Computed values

CrCu4Se5 in P4/mmm by r2SCAN+rVV10 => highest magnetic moment on any atom 2.93 μB, volume magnetization μ_0M 0.00 T, magnitude of the spin polarisation P at the Fermi energy 0.00 %, energy gain of the FM state over the most stable alternative spin configuration -112 meV per magnetic atom
calcite-type aluminium orthoborate by r2SCAN => D_calc 3.60 g/cm3, energy relative to competing phases 1 meV atom⁻¹, cohesive energy 6.62 eV/atom
Cu3Ag2O6 in P-1 by r2SCAN => incompressibility 62 GPa
Mg2Ta2O5 in R-3, no spin by r2SCAN => D_calc 8.11 g/cm3, cohesive energy 6.50 eV/atom, density of states at the Fermi level 0.026 per eV per atom
V2ZrO6 in Pbca by r2SCAN+U+rVV10 => D_calc 4.10 g/cm3, energy relative to competing phases 31 meV atom⁻¹
CrCl2 in Cmc21 by r2SCAN+rVV10 => D_calc 3.03 g/cm3, cohesive energy 3.57 eV/atom; vs measured: CrCl2 (Pnnm): density 2.9 g/cm³ (298 K), cohesive energy 3.58 eV per atom (heats of formation)
CrNi2Ir in I-4m2 by r2SCAN => net spin moment 0.00 μB per atom
Pd7B3(10-11) slab in P6_3mc by r2SCAN => specific surface energy 1.64 J m-2